Calculated properties

compound & symmetry & expt. & theory & ΔH_f [eV/atom] \\
\hline
Cr2 Li2 O7 & No. 43 & - & r2SCAN+rVV10 & -2.0 \\
Ca1 S4 Sc2 & No. 62 & - & DFT-r2SCAN & -2.3 \\
Ga3 S3 Si4 & No. 156 & - & r2SCAN+rVV10 & -0.4 \\
N1 Nd1 O5 Ta2 & No. 62 & - & DFT-HSE06 & -2.8 \\
Ag2 Bi1 Ga2 Mg3 Pt4 & No. 139 & - & DFT-r2SCAN & -0.5 \\
In2 Mo3 Nb3 O12 & No. 25 & - & DFT-r2SCAN & -2.1 \\
Ca2 Pd6 Y7 & No. 146 & - & DFT-r2SCAN & -0.7 \\
As4 Cr1 Fe3 & No. 111 & - & DFT-r2SCAN & 0.1 \\
Mn2 O13 Se4 & No. 147 & - & r2SCAN+U+rVV10 & -1.0 \\
Ca4 Ge1 Se5 & No. 11 & - & DFT-r2SCAN & -1.9 \\
alpha-Fe2O3 & R-3c & formation enthalpy = -821.3 kJ/mol, or -1.702 eV/atom (α, 298 K) & r2SCAN+U & -1.7 \\
La1 Mn1 Sb2 & No. 129 & - & DFT-r2SCAN & -0.9 \\
Ba3 Sn1 Te5 & No. 173 & - & r2SCAN+rVV10 & -1.4 \\
BaCu & P63/mmc & - & r2SCAN+rVV10 & 0.0 \\
Pt4 Sr1 Th1 & No. 216 & - & DFT-r2SCAN & -1.0 \\
Cl8 Co1 Gd1 H32 N16 Zn2 & No. 10 & - & r2SCAN+rVV10 & -0.5 \\
Ca2 I1 Li1 O6 & No. 148 & - & DFT-r2SCAN & -2.0 \\
Ca2 Ge1 O4 & No. 62 & - & DFT-HSE06 & -2.7 \\
Ca1 F4 K2 & No. 139 & - & DFT-r2SCAN & -3.5 \\
Tm4GaTe3 & P2/c & - & DFT-PBEsol & -1.1 \\
Al2 Ba1 Te4 & No. 70 & - & r2SCAN+rVV10 & -1.0 \\
BeZn2 & P4/mmm & - & OFR2 & 0.1 \\
Ta5AlC6 & C2/m & - & DFT-r2SCAN & -0.6 \\
Cu8 O9 Pd1 & No. 15 & - & DFT-HSE06 & -0.7 \\